MoCr5 (space group C2/m) was studied in PET-OMat-S (machine-learned potential), where its formation energy per atom equals 0.05 eV per atom.
LaSeO3F (space group P-1) was studied in M08-SO, where its calculated E_gap equals 8.08 eV.
Within CAM-B3LYP, HfZrS4 (space group P2/m) (-1% uniaxial strain along [010]) is found to have a calculated E_gap of 4.36 eV.
Within r²SCAN+D3(BJ), Bi2O2BrI (space group P4mm) is found to have an average volume per atom of 22.8 A^3/atom.
IrGaO4 (space group Cmmm) was studied in SevenNet-0 (machine-learned potential), where its average volume per atom equals 10.9 A^3/atom.
Cu3BiS4 (space group I-42m) was studied in r2SCAN meta-GGA, where its lowest zone-centre optic mode frequency (negative when imaginary) equals 69.52 cm⁻¹.
GaAl2Te3 (space group C2/m) was studied in rVV10, where its mh* (harmonic average over directions) equals 0.312 m₀, its isotropic shear modulus μ (Hill approximation) equals 13.76 GPa, its isotropic Young's modulus in the Voigt–Reuss–Hill (VRH) scheme equals 34.64 GPa and its Poisson's ratio νH in the Hill approximation equals 0.259.
Within rigid-ion Morse (force field), Sr3GeO5 (space group P-43m) is found to have an average volume per atom of 17.4 A^3/atom.
LaIBr2 (space group Cmc21) (-1% uniaxial strain along [100]) was studied in rVV10, where its strain energy equals 0.498 meV/atom and its tension-positive uniaxial stress equals -0.460 GPa.
FrRbK2OBr2 (space group I4mm) was studied in r2SCAN meta-GGA, where its static k value equals 7.2.
Within MACE-MPA-0 (machine-learned potential), Cu3Al (space group I4/mmm) (on the lattice of Co3Al) is found to have a lowest zone-centre optic mode frequency (negative when imaginary) of 184.7 cm⁻¹.
Within GGA-PBEsol, K2Li2SSe (space group P4mm) is found to have a static k value of 8.4.
Within DFT-LDA, BaSrAuBi (space group F-43m) is found to have a mh* (harmonic average over directions) of 0.228 m₀.
Within DD-RSH-CAM, Sn2ZrF8 (space group C2/m) (+2.4% biaxial strain in the (001) plane, other dimensions held) is found to have a calculated E_gap of 7.11 eV.
CuAl2 (space group Cmcm) was studied in HSE06 hybrid DFT, where its calculated E_gap equals 0.00 eV. Experiment gives CuAl2 (CuAl2 type, I4/mcm) a band gap of 0 eV (a metal, no gap).
Within GGA-PBEsol, Sr2LaFeO6 (space group Fm-3m) (remark: not the ground state) is found to have a formation energy per atom of -2.43 eV per atom.